Y5RuPd2 (space group Pbam) by r2SCAN meta-GGA → mean atomic volume 24.7 A^3/atom
Y3Co2Al5 (space group P4/mbm) by r2SCAN meta-GGA → mean atomic volume 18.6 A^3/atom